Computed values

second transition state in the aqueous cleavage of the Al-N bond of Al(OH)2(H2O)-NHAl(OH)2(H2O) (a cluster model of AlN) by two HF, 3 further explicit waters, etchant at 1 mol/L, its parts already together, a path on which the metal first binds the new group; at this point: Al-F forms by B3LYP-D4/C-PCM → magnitude of the imaginary frequency ν‡ 92 cm-1, entering group–reaction centre–leaving group angle 75 degrees
bixbyite indium(III) oxide in Ia-3, N–N defect pair (N(O)–N(O)), charge +2, spin 1, about C2 symmetry, nucleus: O with 4 In at 2.13 to 2.25 Å, 3.5 Å from the atom with the most spin, mean of 2 alike by r²SCAN on HSE06 geometries (remark: in a test radical the isotropic part was over 25% off the all-electron value) → isotropic ¹⁷O HFCC -2.87 MHz, axial component of the ¹⁷O hyperfine tensor, (A∥ − A_iso)/2 -1.08 MHz
hydroxylated m-HfO2(-111) with terminal and bridging OH coverages of 2.3 and 2.3 nm⁻², surface Hf atom (bonded to 6 O, and to O of the adsorbate; 1.6 Å below the adsorbate-free surface's top heavy atom; one of 2 alike) beside the adsorbed product of the step O-H* + VO(OiPr)3 → O-VO(OiPr)2* + iPrOH, adsorbed at a surface density of 0.76 × 10¹⁴ per cm² by r²SCAN on r²SCAN+rVV10 geometries (remark: the product may have lower forms) → Bader effective charge of hafnium in the ground state 2.68 e, Bader charge on Hf in the core-hole state, including the charge of the hole 2.83 e
reaction Hf(NH3)Cp2Cl2* → Hf(NH2)Cp2Cl2* + H* on Hf/N-terminated HfN(100) by harmonic transition-state theory on RPBE//rev-vdW-DF2 (remark: an adsorbate's ring lies on the surface, and has nearly left its metal; the barrier may be far too high, as the path may not begin at the reactant's lowest pose; only an estimate, as no saddle converged) → log10(k_rev/s⁻¹) at 300 °C, per site at unit coverages -9.8
zinc-blende aluminum antimonide, Mo on the Al site (Mo(Al)) by r²SCAN+rVV10 with HSE06 band edges → ZPL of the conduction-band-to-defect transition (initial charge state +1) 0.94 eV
amorphous In-Zn mixed oxide with a molar In-to-Zn ratio of 1:2, O atom (bonded to 2 In and 2 Zn; 2.90 Å from the defect) at an O vacancy with two H 4.1 and 4.2 Å away (charge 0; as two H on metals; the missing O was bonded to 4 In; the metals nearest to the vacant site are In at 2.3 Å, In at 2.6 Å, In at 2.6 Å, In at 2.8 Å and Zn at 3.0 Å) by HSE06 on r²SCAN geometries (remark: such values missed their lab check; a learned potential made the glass) → nuclear quadrupole coupling constant C_Q of ¹⁷O -2.02 MHz
amorphous GeO2, one H2 molecule, at one cell's bottleneck, in a ring of 9 Ge and 9 O atoms, centred 2.29 Å from the nearest atom of the undisturbed glass, closest contact H to O 2.42 Å by rev-vdW-DF2 on r²SCAN+rVV10 geometries (remark: not checked against measurements; a learned potential made the glass; the top is approximate, as no saddle converged) → energy barrier for permeation from the gas phase to the highest saddle point on the most favourable path through the glass 0.28 eV, diffusion energy barrier ΔE_diff (top of the easiest pathway through the glass, with the lowest-energy site as zero) 0.41 eV
bare Rh(111) slab, C atom (in C8H13Pt; bonded to 3 C and Pt) of the adsorbed product of the step Pt(MeCp)Me3 → Pt(MeCp)Me2* + Me*, adsorbed at a surface density of 1.01 × 10¹⁴ per cm² by r²SCAN on r²SCAN+rVV10 geometries (remark: the product may have lower forms) → Bader effective charge of carbon in the ground state -0.10 e, C local magnetic moment (spin part, ground state) 0.11 Bohr magnetons
Al2O3/As-terminated In0.5Ga0.5As(001), As atom (bonded to 1 Ga at 2.47 Å, 1 As at 2.50 Å and 1 In at 2.65 Å; 5.1 Å from the defect's centre; 0.9 Å into the In0.5Ga0.5As from the interface) at a regular As-As bond with added F (charge -1; 0.2 Å into the In0.5Ga0.5As from the interface) in a stack by HSE06 ΔSCF (remark: atoms' shifts narrowly missed their lab check; one small model of the interface; the alloy is an ordered stand-in; the passivant doesn't stay bonded at the defect) → As 3d core-level shift (CLS) referenced to the same atom in the defect-free cell -0.14 eV
amorphous InGaZnO4 (cooled at 270 K/ps), hydroxyl's O at interstitial H (charge +1) by LAK with a full core hole on r²SCAN geometries (remark: such values missed their lab check; a learned potential made the glass; some sites include a lasting rearrangement of the glass) → mean O K-edge absorption centroid energy of the 7 O atoms bonded to 2 In and 1 Zn (window 528–548 eV, broadening 1 eV, energy scale calibrated to the measured peak of ZnO) 539.22 eV, mean O K-edge absorption centroid energy of the 4 O atoms bonded to 1 In and 1 Ga (window 528–548 eV, broadening 1 eV, energy scale calibrated to the measured peak of ZnO) 539.31 eV, O K-edge XAS centroid (528–548 eV, 1 eV broadening, calibrated to the measured ZnO peak, averaged over the 6 O sites bonded to 1 In, 1 Ga and 1 Zn) 539.61 eV, mean O K-edge absorption centroid energy of the 6 O atoms bonded to 1 In and 2 Zn (window 528–548 eV, broadening 1 eV, energy scale calibrated to the measured peak of ZnO) 539.36 eV, E_onset(defect) − E_onset(defect-free) for the O K edge of the same atom, averaged over 36 sites 1.95 eV, defect-induced shift of the O K-edge XAS onset for the same atom (lowest of 36 sites) 1.08 eV
dissociation of adsorbed H2O into adsorbed OH and H on Mo(321) with 2.4 preadsorbed Cp ligands per nm², in-plane cell area 1.67 nm² by harmonic transition-state theory on r²SCAN+rVV10//rev-vdW-DF2 (remark: the same calculation in rev-vdW-DF2 missed its lab check on clean surfaces' barriers; the layer has a lower arrangement that the search missed; any barrier to entering the layer is left out) → log10(reaction probability per collision from the gas) at 300 °C, site blocking by the layer ignored 0.0
[Pd(C5H7O2)(OH)(H2O)] in water, square planar, singlet, ligand bound by 2 carbonyl O; ligand, in any protonation state: acetylacetonate by ωB97M-V/SMD//B3LYP-D4 with 12 explicit outer waters → total IAO charge of the explicit outer hydration shell -0.11 e